Calculated properties

Within PET-MAD-S 1.6 (machine-learned potential), TaNbB₄ in Pmmm (1 + 1 superlattice) is found to have a bulk elastic modulus of 219 GPa. CaCu₂Zn₃ in P6/mmm was studied in DFT-PBEsol, where its bulk elastic modulus equals 87 GPa. Ca2PtSe in P4/mmm was studied in DFT-PBEsol, where its bulk elastic modulus equals 55 GPa. Within DFT-r2SCAN, Y₂ZnPt₃ in R-3m is found to have a bulk elastic modulus of 150 GPa.